Computed values

[r²SCAN] Ba4N2F [R-3m], O substituting for N, 1 in 8: substitution energy E_sub = -3.57 eV
[HSE] MgCd3Hg3S7 [P1, #1], Ga replacing Hg (GaHg) (site 1 of 3), 1 in 6: substitution energy E_sub = -0.35 eV
[MACE-MPA-0 (machine-learned potential)] NbMo3Se4Te4 [P3m1], V substituting for Mo (next to 6 Se), 1 in 9 (remark: doubtful: it includes the strain energy of another functional's geometry): substitution energy E_sub = 0.09 eV
[optB88-vdW] Nb2W2Se7Te [P1], As substituting for Se (site 3 of 7), 1 in 14 (remark: doubtful: it includes the strain energy of another functional's geometry): substitution energy E_sub = 1.48 eV
[GGA-PBEsol] MgPd2Cu [P4/mmm, #123], Zn replacing Pd (ZnPd), 1 in 16: substitution energy E_sub = 0.12 eV
[PET-OMat-S (machine-learned potential)] VPt2Pd6 [Fmmm, #69], Ni replacing Pt (Ni_Pt), 1 in 6: substitution energy E_sub = 0.29 eV
[MACE-MPA-0 (machine-learned potential)] Pd3NiSi4 [Pm, #6], Ge replacing Si (GeSi) (site 2 of 4), 1 in 16: substitution energy E_sub = 0.28 eV
[SevenNet-l3i5 (machine-learned potential)] PbZr3O7 [P21/m, #11], P replacing O (PO) (site 6 of 7), 1 in 28: substitution energy E_sub = 6.44 eV
[PET-OMat-S (machine-learned potential)] VCr3 [P4/mmm, #123], Mn replacing vanadium (Mn_V), 1 in 8: substitution energy E_sub = 0.13 eV
[SevenNet-0 (machine-learned potential)] Ir3PtGe4 [Pm, #6], Al replacing Ge (AlGe) (next to 4 Ir and 2 Pt), 1 in 16 (remark: doubtful: it relaxed to a cell whose proportions differ from the given one's by over 8%): substitution energy E_sub = -0.79 eV
[r²SCAN-L] LaScB2O6 [R-3], Y substituting for La, 1 in 4 (remark: doubtful: it includes the strain energy of another functional's geometry): substitution energy E_sub = 0.12 eV
[DFT-LDA] CaAu2In [Fm-3m, #225], Cd replacing Au (CdAu), 1 in 16 (remark: doubtful: it includes the strain energy of another functional's geometry): substitution energy E_sub = 0.60 eV